Q: What does r2SCAN give for the (5-1-42) surface plane of Sc7As3S6 [P-31m]?
A: The surface formation energy is 0.76 J/m2.

Task: estimate the PBEsol result for the (111) surface of Ni7Si [Fm-3m].
Answer: surface formation energy 2.20 J/m2